According to r2SCAN, Ni3Ag3Al2 [Pmm2] (+2% biaxial strain in the (001) plane) has a calculated energy gap of 0.00 eV.